DFT results

Calculations on Ni2GaAs [Pmn21, #31] with DFT-r2SCAN yield a formation energy of -0.33 eV/atom.
With DFT-PBEsol, we obtain for MgTi2CN2 [P-3m1, #164] a V/N of 9.8 A^3/atom.